{"formula": "N diffusion along the Σ9 (221)[1-10] symmetric tilt grain boundary in bcc Mo", "xc": "RPBE", "remark": "the same calculation in r2SCAN missed its lab check", "Q ∥ [1-10] (incl. any defect formation) [eV]": 1.29, "Q ∥ [11-4] (incl. any defect formation) [eV]": 2.03, "activation energy in the easiest direction minus the bulk value [eV]": 0.61, "activation enthalpy of s·δ·Dgb relative to volume diffusion, lowest-energy direction [eV]": -1.61}